First-principles data

Ti2PdZn [No. 139], (100)-oriented surface, 5.8 Å thick layer / mBEEF (remark: doubtful: it includes the strain energy of another functional's geometry) / surface energy 1.7 J/m²
Y5TiN6 [No. 12], (010)-oriented surface, 10.1 Å thick layer / PET-MAD-S 1.6 (machine-learned potential) / surface energy 1.8 J/m²
TaNbW2C3 [No. 160], B substituting for C (B_C) (site 3 of 3), 1 in every 12 substituted / r2SCAN meta-GGA / lattice constant a 3.091 Å / lattice constant c 30.11 Å / mean distance from the doped site to its 6 nearest neighbours 2.232 Å / change in volume per atom 0.533 %
La2FePdO6 [No. 148], (11-20)-oriented surface, 11.3 Å thick layer / PET-OMat-S (machine-learned potential) (remark: not the ground state) / surface energy 0.6 J/m²